Computed values

We ran PBEsol on the solute element Al at the (111)-oriented free surface of Co in Fm-3m (unreconstructed, with the B step (close-packed, with a triangular microfacet), on the vicinal (332) surface with terraces 11.3 Å wide, one Al per 7.3 Å of step, with Al attached to the step as an adatom) and found that its height h above the ideal (unrelaxed) step edge is -0.07 Å, its lateral position relative to the bulk-terminated step edge (lower-terrace side positive) is 2.10 Å and its minimum Al-Co distance is 2.42 Å.
We ran PBEsol on the solute element In at the (111)-oriented free surface of Ir in Fm-3m (unreconstructed, with the B step (close-packed, with a triangular microfacet), on the vicinal (332) surface with terraces 12.5 Å wide, one In per 8.1 Å of step, with In attached to the step as an adatom) and found that its height h above the ideal (unrelaxed) step edge is 0.09 Å, its lateral position relative to the bulk-terminated step edge (lower-terrace side positive) is 2.32 Å and its minimum In-Ir distance is 2.78 Å.